DFT results

Q: What does r2SCAN+U give for CrZnMg14O16 in Pmmm?
A: The atomic volume is 9.4 Å³/atom.

Task: estimate the r2SCAN result for CaCoSi3 in I4mm.
Answer: atomic volume 15.7 Å³/atom